Computed values

[GGA-PBEsol] NiCu5(110) slab (space group P4/mmm), film thickness 3.6 Å: surface energy = 2.0 J m-2
[r²SCAN] Fe2B (space group I4/mcm), (101) surface, 4.8 Å film: magnetic moment per atom = 1.7 μB/atom